Calculated properties

O6Pb2TiZr (R3m, no. 160), Ga_Zr defect by r²SCAN → distance from the Ga atom to its nearest neighbour, O (charge +1) 1.87 Å, displacement of the Ga atom from the lattice site (charge +1) 0.31 Å, distance from the Ga atom to its nearest neighbour, O (charge -1) 1.93 Å, displacement of the Ga atom from the lattice site (charge -1) 0.09 Å
In2O3 in the amorphous phase, In atom (bonded to 5 O; 3.07 Å from the defect) at interstitial H (charge -1; as H on metal; nearest metals In at 1.7 Å, In at 2.0 Å, In at 3.0 Å, In at 3.1 Å and In at 3.1 Å) by HSE06 on r2SCAN geometries (remark: such values missed their lab check, which had only other elements; a learned potential made the glass; usually not the lowest form at this charge; includes a lasting rearrangement of the glass; the sign means little, as η is near 1) → quadrupole coupling C_Q of ¹¹⁵In -236 MHz
one Ag atom on free-standing monolayer 1T-ZrS2 with one S vacancy in the upper face, at the transition state for passing through by r2SCAN+rVV10 → deformation energy of the sheet 0.96 eV
near-interface Ga dangling bond with three N back-bonds at SiO2/GaN(1-100), 0.7 Å into the GaN from interface 2 by HSE06 (remark: one site in one model) → net spin moment (charge state +1) 0.00 μB, length of the Ga atom's shortest bond, to N (charge state +1) 1.868 Å, intrinsic atomic orbital (IAO) charge of the Ga atom (charge state +1) 0.97 e
gas-phase reaction SiH3(GeH3) → SiH3 + GeH3 by r2SCAN-D4//PBE0-D3(BJ) → bond dissociation enthalpy at 298 K 287.0 kJ/mol
amorphous InGaZnO4, In atom (with a share of the trapped electrons; neighbours O at 2.14, 2.18 and 2.24 Å; nearest metal Zn at 2.94 Å; 2.59 Å from the defect) at interstitial H (charge -1; as a hydroxyl; nearest metals Zn at 2.4 Å, In at 2.6 Å, In at 2.6 Å, Zn at 2.8 Å and In at 3.2 Å) by r²SCAN (remark: such values missed their lab check, which had only other elements; a learned potential made the glass; it may ionize in a larger cell; metals trap two of the electrons, and in HSE06 such forms are almost never as stable as charge +1; includes a lasting rearrangement of the glass) → quadrupole coupling C_Q of ¹¹⁵In 186 MHz, field-gradient asymmetry η 0.78
quartz (O2Si) (P3_221, no. 154), Zn_Si defect, net spin 1 μB at charge -1 and 0 μB at charge -2 by r²SCAN (remark: such values missed their lab check) → emission width at 0 K (electron capture at charge -1) 0.55 eV, emission width at 0 K (hole capture at charge -2) 0.54 eV
α-BeO, H_O defect, charge -1, H relaxed off the site, like an interstitial beside a vacancy by PBEsol → on-site force constant of H (softest direction) 7.4 eV/Å², on-site force constant of H (intermediate direction) 9.7 eV/Å², on-site force constant of H (stiffest direction) 19.1 eV/Å²